First-principles data

formula	system	method	remark	result
hydroxylated bixbyite Y2O3(111), with 3.1 bridging OH per nm²	band of the Mo-Cl stretch of Cl bonded to Mo (mixed with the skeletal bend at Mo bonded to Cl and three O; one mode per cell) at the reacting site after the step O-H* + MoO2Cl2 → O-MoO2Cl* + HCl, 1.9 nm² cell	r2SCAN+rVV10	the product may have lower forms	mean internuclear distance r of the bonds taking part in the stretch 2.268 Å; bond-projected interatomic force constant in Cartesian coordinates 16.0 eV/Å²; proportion of the band due to the named motion 72 %
(101) surface of low cristobalite (SiO2) carrying 2.4 Me3SiO and 2.4 OH groups per nm²	band of the symmetric Si-C stretch of CH3 bonded to Si (mixed with the symmetric Si-O stretch of O bonded to two Si; 4 modes per cell), 1.6 nm² supercell	PBEsol	one of several forms of this termination	mean internuclear distance r of the bonds taking part in the stretch 1.865 Å
β-Si3N4(0001) with surface densities of 6.0 nm⁻² for NH2 and 6.0 nm⁻² for NH	band of the Si-N stretch of NH2 bonded to Si (mixed with the motion of the slab's own bonds; 7 modes per cell) at the reacting site before the step N-H* + MoF6 → N-MoF5* + HF, 1.5 nm² supercell	r2SCAN+rVV10	other bonds also changed, which the equation doesn't show	mean internuclear distance r of the bonds taking part in the stretch 1.728 Å; bond-projected interatomic force constant in Cartesian coordinates 20.2 eV/Å²
otherwise Cl-terminated Si(001)-2×1	band of the antisymmetric Si-Cl stretch of Cl bonded to Si (one mode per cell) at the reacting site after the step SiHCl3(g) → SiHCl2* + Cl* (at the two atoms of one dimer (bare Si and bare Si)), 2.4 nm² supercell	PBEsol	the product may have lower forms	mean internuclear distance r of the bonds taking part in the stretch 2.043 Å
bare Ir(111) surface	band of the Ru-O stretch of O bonded to Ru (one mode per cell) at the reacting site after the step RuO4 → RuO3* + O*, 1.0 nm² supercell	r2SCAN+rVV10	the product may have lower forms	mean internuclear distance r of the bonds taking part in the stretch 1.669 Å; bond-projected interatomic force constant in Cartesian coordinates 44.1 eV/Å²
hydroxylated α-Al2O3(0001), with 15.3 bridging OH per nm²	band of the antisymmetric C-H stretch of CH3 bonded to C (mixed with the antisymmetric C-H stretch of CH2 bonded to C and Zn; 2 modes per cell) at the reacting site after the step O-SiMe3* + ZnEt2 → O-ZnEt* + SiMe3Et (earlier: SiMe3(NMe2) binds at O-H and loses NMe2 as HNMe2), 1.4 nm² cell	r2SCAN+rVV10	the product may have lower forms	mean internuclear distance r of the bonds taking part in the stretch 1.097 Å; bond-projected interatomic force constant in Cartesian coordinates 28.6 eV/Å²; proportion of the band due to the named motion 76 %
amorphous InGaZnO4 with a surface OH density of 6.9 nm⁻²	band of the In-O stretch of O bonded to Ga, In and Sn (mixed with the Sn-O stretch of O bonded to Ga, In and Sn; one mode per cell) at the reacting site before the step O-SnMe3* + H2O → O-SnMe2(OH)* + CH4 (earlier: SnMe4 binds at O-H and loses Me as CH4), 1.2 nm² supercell	rev-vdW-DF2	one small patch, and a learned potential made the glass	mean internuclear distance r of the bonds taking part in the stretch 2.167 Å
amorphous HfO2 with a surface OH density of 6.7 nm⁻²	band of the antisymmetric Hf-O stretch of OH bonded to two Hf (the lower in wavenumber of 2 such; one mode per cell) at the reacting site before the step O-HfCl3* + H2O → O-HfCl2(OH)* + HCl (earlier: HfCl4 binds at O-H and loses Cl as HCl), 1.2 nm² supercell	rev-vdW-DF2	one small patch, and a learned potential made the glass	mean internuclear distance r of the bonds taking part in the stretch 2.134 Å
bare InP(110) surface	band of the symmetric Hf-Cl stretch of Cl bonded to Hf and In (mixed with the Hf-P stretch of P bonded to Hf and three In; one mode per cell) at the reacting site after the step HfCl4 → HfCl3* + Cl*, 1.5 nm² supercell	r2SCAN+rVV10	the product may have lower forms	mean internuclear distance r of the bonds taking part in the stretch 2.337 Å
Ge(100)-2×1 saturated with one SH and one H per dimer (SH groups aligned on one side of the row)	band of the antisymmetric N-C stretch of CH3 bonded to N (3 modes per cell) at the reacting site after the step S-H* + Hf(NMe2)4 → S-Hf(NMe2)3* + HNMe2, 1.3 nm² supercell	PBEsol	the product may have lower forms	mean internuclear distance r of the bonds taking part in the stretch 1.444 Å
bare Rh(111) surface	band of the symmetric Rh-O stretch of O bonded to C and three Rh (mixed with the motion of the slab's own bonds; skeletal bend at Rh bonded to O and 9 Rh; one mode per cell) at the reacting site before the step OMe* → O* + CH3* (earlier: OMe is adsorbed alone), 1.0 nm² supercell	PBEsol	-	mean internuclear distance r of the bonds taking part in the stretch 2.117 Å
bare Mo(110) surface	band of the symmetric Mo-F stretch of F bonded to three Mo (2 modes per cell) at the reacting site after the step WF5* → WF4* + F* (earlier: WF6 dissociates at its bond to F), 1.1 nm² supercell	r2SCAN+rVV10	other bonds also changed, which the equation doesn't show; the product may have lower forms	mean internuclear distance r of the bonds taking part in the stretch 2.179 Å; bond-projected interatomic force constant in Cartesian coordinates 5.7 eV/Å²
bare h-La2O3(0001)	band of the symmetric Si-C stretch of CH3 bonded to Si (one mode per cell) at the reacting site after the step SiMe3(NMe2) → SiMe3* + NMe2*, 1.2 nm² supercell	r2SCAN+rVV10	the product may have lower forms	mean internuclear distance r of the bonds taking part in the stretch 1.872 Å; bond-projected interatomic force constant in Cartesian coordinates 14.2 eV/Å²
TiN(111), with a full layer of NH in the places of the next N	band of the N-H stretch of hydrogen-bonded NH bonded to three Ti (2 modes per cell) at the reacting site after the step N-H* + MoO2Cl2 → N-MoO2Cl* + HCl, 0.9 nm² cell	rev-vdW-DF2	an idealized termination; the product may have lower forms	mean internuclear distance r of the bonds taking part in the stretch 1.028 Å
bare Ru(0001) surface	band of the Ru-O stretch of O bonded to Mo and Ru (the lower in wavenumber of 2 such; one mode per cell) at the reacting site before the step MoO2Cl* → MoO2* + Cl* (earlier: MoO2Cl2 dissociates at its bond to Cl), 1.0 nm² supercell	rev-vdW-DF2	-	mean internuclear distance r of the bonds taking part in the stretch 2.087 Å
OH-terminated wurtzite ZnO(0001) (5.6 bridging OH nm⁻²)	band of the O-H stretch of weakly hydrogen-bonded OH bonded to three Zn (one mode per cell) at the reacting site after the step O-H* + MoO2Cl2 → O-MoO2Cl* + HCl, 1.1 nm² supercell	rev-vdW-DF2	the slab has an unscreened polarization field; the product may have lower forms	mean internuclear distance r of the bonds taking part in the stretch 0.973 Å